formula, symmetry, case, functional, remark, isotropic ¹¹⁵In hyperfine coupling a [MHz], axial ¹¹⁵In hyperfine coupling b (A∥ = a + 2b) [MHz]
bixbyite In2O3, Ia-3, "Ga on In's site next to Mo on In's site, charge +1, spin 1, on the In site with 6 O at a mean 2.18 Å and the In site with 6 O at a mean 2.19 Å, about C1 symmetry, nucleus: In with 6 O at 2.13 to 2.26 Å, 3.38 Å from the atom with the most spin", HSE06, the isotropic part lacks core polarization, 109, 2.19